NbTa10 [C2/m]
functional: DFT (r2SCAN)
mean Bader basin volume (Ta): 18.2 Å³
mean Bader basin volume (Nb): 17.0 Å³